Simulation summary

Compound; Space group; Theory; Remark; Result
CsSnSbBr6; No. 149; PBEsol; -; "elastic stiffness coefficient c33 8.84 GPa; elastic stiffness coefficient c44 4.68 GPa; Poisson's ratio νH in the Hill approximation 0.393; polycrystalline P-wave velocity 1.885 km s⁻¹; transverse wave speed cT in a polycrystalline solid 0.792 km s⁻¹; Debye temperature from elastic wave velocities 76.68 K"
μ-Ta7Ni6; -; r2SCAN; -; "elastic stiffness coefficient c33 405.8 GPa; elastic stiffness coefficient c44 87.21 GPa; Poisson's ratio νH in the Hill approximation 0.297; polycrystalline P-wave velocity 5.087 km s⁻¹; transverse wave speed cT in a polycrystalline solid 2.733 km s⁻¹; Debye temperature from elastic wave velocities 374.8 K"
BaTa2As2O11; No. 166; PBEsol; -; "elastic stiffness coefficient c33 100.3 GPa; elastic stiffness coefficient c44 40.05 GPa; Poisson's ratio νH in the Hill approximation 0.267; polycrystalline P-wave velocity 5.077 km s⁻¹; transverse wave speed cT in a polycrystalline solid 2.861 km s⁻¹; Debye temperature from elastic wave velocities 379.8 K"
Pt6CdAl; No. 123; PBEsol; -; "elastic stiffness coefficient c33 307.2 GPa; elastic stiffness coefficient c44 104.0 GPa; Poisson's ratio νH in the Hill approximation 0.354; polycrystalline P-wave velocity 4.353 km s⁻¹; transverse wave speed cT in a polycrystalline solid 2.070 km s⁻¹; Debye temperature from elastic wave velocities 280.2 K"
Ca2YTe3; No. 164; HISS; -; "elastic stiffness coefficient c33 76.80 GPa; elastic stiffness coefficient c44 39.42 GPa; Poisson's ratio νH in the Hill approximation 0.244; polycrystalline P-wave velocity 4.208 km s⁻¹; transverse wave speed cT in a polycrystalline solid 2.448 km s⁻¹; Debye temperature from elastic wave velocities 257.5 K"
W2ZrS5Te; No. 156; GFN1-xTB (tight binding); doubtful: it relaxed to a cell whose proportions differ from the given one's by over 8%; "elastic stiffness coefficient c33 96.02 GPa; elastic stiffness coefficient c44 12.04 GPa; Poisson's ratio νH in the Hill approximation 0.289"
Hf5C4N; No. 166; r2SCAN; -; "elastic stiffness coefficient c33 506.9 GPa; elastic stiffness coefficient c44 200.4 GPa; Poisson's ratio νH in the Hill approximation 0.184; polycrystalline P-wave velocity 6.349 km s⁻¹; transverse wave speed cT in a polycrystalline solid 3.951 km s⁻¹; Debye temperature from elastic wave velocities 561.0 K"
Pt2NiAl4; No. 166; PBEsol; -; "elastic stiffness coefficient c33 258.9 GPa; elastic stiffness coefficient c44 36.66 GPa; Poisson's ratio νH in the Hill approximation 0.387; polycrystalline P-wave velocity 4.915 km s⁻¹; transverse wave speed cT in a polycrystalline solid 2.107 km s⁻¹; Debye temperature from elastic wave velocities 289.3 K"